Simulation summary

r²SCAN hyperfine tensors in a cluster-correlation expansion (single nuclei) run on NV⁻ in diamond at (−1.8, −1.8, −1.8)% strain, 1.4% ¹³C finished: inhomogeneous dephasing time T_2* = 0.785 µs